Calculated properties

Lu4SO7 (Cm, #8) was studied in hybrid DFT (HSE06), where its mean nearest-neighbour (NN) separation for oxygen equals 1.777 Å and its mean nearest-neighbour (NN) separation for sulfur equals 2.478 Å.